Computed values

The (0 0 1) surface plane of CuNi₃O₇ (P1̄, triclinic) was studied in DFT-r2SCAN (remark: may be polar), where its surface energy γ equals 0.39 J/m². ZrTiO₄ (P2₁2₁2, orthorhombic) was studied in DFT-HSE06, where its phonon thermal conductivity in the direction of highest conductivity at room temperature from HSE06 Boltzmann transport calculations equals 4.24 W/(m K). Within DFT-r2SCAN, the (0 0 1) surface plane of Hg₃ZnS₄ (I4̄2m, tetragonal) is found to have an ionization potential (IP) of 5.78 eV. GaV₄S₈ (F4̄3m, cubic) was studied in DFT-r2SCAN, where its density ρ equals 3.85 g/cm³, its decomposition energy ΔEd (compound minus competing phases) equals -19 meV atom⁻¹, its cohesive energy of the solid equals 4.61 eV atom⁻¹ and its DOS at the Fermi level equals 0.21 per eV per atom.